Calculated properties

Compound, Symmetry, Case, Theory, Result
ordered Ga₀.₅Al₀.₅N, #8, -, r²SCAN, ΔH_f -1.14 eV/atom
HfTaNbC₃, #156, -, MACE-MPA-0 (machine-learned potential), elastic constant C44 229.0 GPa; isotropic Poisson ratio (VRH) 0.240; longitudinal sound speed in the polycrystalline material 7.242 km/s; v_t (polycrystal) 4.238 km/s; θ_D from elastic constants 617.4 K
ZrTe₂, -, "2D sheet, -0.5% uniaxial strain along the shortest lattice vector", GGA-PBEsol, average nearest-neighbour interatomic distance 2.875 angstrom; out-of-plane distance between the outermost atoms 3.637 angstrom; d_min(Te–first shell) 2.875 angstrom; longest Te–X distance (X = first-shell neighbor) 2.878 angstrom; in-plane strain perpendicular to the loading direction 0.117 %
ordered PbZr₀.₅Ti₀.₅O₃, #99, "biaxial ε_∥ = +0.5%, (001) plane", PET-OMAD-S (machine-learned potential), V/N 13.4 Å^3/atom